Calculated properties

With RS-DDH, we obtain for Ag1 Au1 F6 in P312, #149 a calculated largest energy gap near the Fermi level of 2.945 eV and a calculated energy of the lowest unoccupied state relative to the highest occupied state of 2.945 eV.

With HISS, we obtain for Sc_Ca (18-fold site) in Au9 Ca3 Sn2 in C2/m, #12 (1 in every 6 substituted) a near-Fermi-level density of states (DOS, window half-width ≈ 0.4 eV) of 0.325 states/eV per atom.

With PET-OMat-S (machine-learned potential), we obtain for Ga2 Ge2 La1 in P-3m1, #164 (remark: without LO-TO splitting) a highest Γ-point phonon frequency of 192 cm⁻¹.

With r²SCAN+SOC, we obtain for the (11-20) surface plane of Au2 Pt1 Sc4 Zn1 in R-3m, #166 (d_slab = 4.7 Å) (remark: doubtful: it includes the strain energy of another functional's geometry) a surface energy of 1.26 J m⁻².

Calculations on In_Al (site 1 of 3) in Al3 Au1 Ni4 in P4/mmm, #123 (1 in every 12 substituted) with r²SCAN+SOC yield a near-Fermi-level density of states (DOS, window half-width ≈ 0.4 eV) of 0.476 states/eV per atom.

With LDA, we obtain for the (1 0 0) surface plane of Ba2 S3 Sr1 in Immm, #71 (d_slab = 11.0 Å) an ionization potential of 4.01 eV.

With mBEEF, we obtain for Mo_Co in CaF2-type cobalt disilicide (1 in every 8 substituted) a near-Fermi-level density of states (DOS, window half-width ≈ 0.4 eV) of 0.266 states/eV per atom.

With DSH, we obtain for Ta substituting for U in Ba3UAgS6 in R-3c (1 in 4) (remark: doubtful: the k-points may have missed a band edge, or a crossing of bands) a calculated largest energy gap near the Fermi level of 2.921 eV and a calculated energy of the lowest unoccupied state relative to the highest occupied state of 2.921 eV.

Calculations on Ti_Al (next to 1 Cl) in Al2 Cl1 I1 Te2 in Cm, #8 (1 in every 12 substituted) with r²SCAN+D3(BJ) yield a total magnetic moment per cell of 1 μ_B and a largest atomic spin magnetic moment of 0.836 μ_B.

Calculations on neutral v_I in I6 Mn1 Sb1 Tl1 in P312, #149 (cell size N_atoms = 27) with optB88-vdW (remark: doubtful: the moment doesn't fit the electron count, so bands are partly filled on this k-mesh) yield a calculated largest energy gap near the Fermi level of 0.533 eV and a calculated energy of the lowest unoccupied state relative to the highest occupied state of 0.000 eV.

With r2SCAN, we obtain for In4 O9 P1 Zn4 in Cm, #8 (two widely spaced dopants) a calculated energy of the lowest unoccupied state relative to the highest occupied state of 0.000 eV.

With r2SCAN, we obtain for C6 Ga4 In3 Tl1 in Pm, #6 a volume of 15.5 Å^3/atom.